Computed values

Pm-3m RbHgF3(100) on Pnma SrZnO2(101) by r²SCAN+rVV10 with HSE06 band edges => valence band offset of RbHgF3 with respect to SrZnO2 -1.05 eV, conduction band offset of RbHgF3 with respect to SrZnO2 -2.68 eV
cubic ScPtSb(110) covered by cubic GaSb(110) by r²SCAN+rVV10 with HSE06 band edges => valence band offset of GaSb with respect to ScPtSb -0.600 eV, conduction band offset of GaSb with respect to ScPtSb -0.762 eV